Computed values

| Crystal | Space group | Case | Functional | Remark | Result |
|---|---|---|---|---|---|
| Zn2SeTe | Cm | Bi at the Te position (Bi_{Te}) (site 2 of 3), 1 in every 9 substituted | LDA | doubtful: it includes the strain energy of another functional's geometry | substitution energy E_sub 1.82 eV |
| TiS3 | P21/m | La at the Ti position (La_{Ti}), 1 in every 8 substituted | rVV10 | - | total magnetization of the cell 0.900 μB; largest single-site spin moment (m_max) 0.075 μB |
| MgPt2In | P4/mmm | - | r2SCAN+SOC | - | DOS within ~0.4 eV of EF 0.272 states/eV per atom |
| Hf6GaBi2 | P-62m | neutral Hf antisite on the Bi site (Hf_{Bi}), supercell of 27 atoms | r2SCAN+SOC | - | DOS within ~0.4 eV of EF 0.564 states/eV per atom |
| W3SnS7Se | P3m1 | Bi at the S position (Bi_{S}) (site 7 of 7), 1 in every 21 substituted | r2SCAN | doubtful: it includes the strain energy of another functional's geometry | substitution energy E_sub 2.81 eV |
| Al2Si2O7 | C2/m | (010) slab, d_slab = 12.2 Å | HSE06 | - | mean nearest-neighbor separation 1.662 Å; separation of the film's two opposite outermost atomic planes 10.86 Å; shortest interatomic distance 1.599 Å |
| Cs2MgFeC6N6 | Fm-3m | B at the C position (B_{C}), 1 in every 12 substituted | MS-B86bl | - | total magnetization of the cell 1 μB; largest single-site spin moment (m_max) 0.877 μB |
| MgSc2Ir | - | (110)-oriented slab, ≈9-Å-thick layer with the outermost Ir substituted by Ru, indices in the ordered crystal's lattice basis | optB86b-vdW | doubtful | DOS within ~0.2 eV of EF 0.882 states/eV per atom |
| Nb4VC5 | C2/m | S substituting for C (next to 4 Nb and 2 V), 1 in 15 | vdW-DF3-opt2 | - | DOS within ~0.4 eV of EF 0.423 states/eV per atom |
| Rh3Bi2S2 | R-3m | Al at the Rh position (Al_{Rh}), 1 in every 12 substituted | HSE06 | - | DOS within ~0.4 eV of EF 0.300 states/eV per atom |
| TaPd | P4/nmm | - | EAM (force field) | doubtful: it relaxed to a cell whose proportions differ from the given one's by over 8% | cell volume per atom 17.1 Å³ per atom |
| In4TeSe2S | P2/m | - | PET-MAD-S 1.6+D3(BJ) (machine-learned potential) | - | formation energy per atom -0.62 eV per atom |
| Zn2ZrTiSn2O10 | Cm | - | PBEsol | - | formation energy per atom -2.17 eV per atom |
| Ba3In2As4 | C2/m | Cd at the In position (Cd_{In}), 1 in every 6 substituted | HSE06 | - | calculated largest spacing between adjacent energy levels near the Fermi level 0.610 eV; calculated gap between the highest occupied and lowest unoccupied levels 0.000 eV |
| Rh3Zn | P63/mmc | neutral H interstitial (H_{i}), 24-atom supercell, Rh-rich conditions | PBEsol | - | energy of formation -0.21 eV |
| Y3ScO6 | R-3 | Mn substituting for Sc (site 2 of 2), 1 in 4 | HSE06 | - | calculated gap between the highest occupied and lowest unoccupied levels 3.379 eV; total magnetization of the cell 2 μB; largest single-site spin moment (m_max) 1.972 μB |
| TaNbMoP3 | P3m1 | W at the Ta position (W_{Ta}), 1 in every 4 substituted | r2SCAN | - | substitution energy E_sub 1.02 eV |
| La3Au2Ag3 | P-62m | (10-10) slab, d_slab = 6.4 Å | PBEsol | - | work function Φ 3.15 eV |
| Ba2AgO6I | R-3 | Se substituting for I, 1 in 4 | PBEsol+D3(BJ) | doubtful | total magnetization of the cell 0.000 μB; largest single-site spin moment (m_max) 0.000 μB |
| La8CoPd3 | R-3m | - | SOGGA | - | cell volume per atom 28.5 Å³ per atom |
| Cd3Sn2PbAs3Sb3 | Cm | - | PET-OMat-S (machine-learned potential) | - | formation energy per atom -0.02 eV per atom |
| Sr2Zn3O5 | Immm | (010) slab, d_slab = 6.3 Å | PBEsol | - | CBM depth below vacuum 3.13 eV |
| Cu2ICl | P-4m2 | - | r2SCAN | - | cell volume per atom 23.1 Å³ per atom |
| Ga3Al3P5As | P2 | - | HLE17 | - | calculated largest spacing between adjacent energy levels near the Fermi level 2.222 eV; calculated gap between the highest occupied and lowest unoccupied levels 2.222 eV |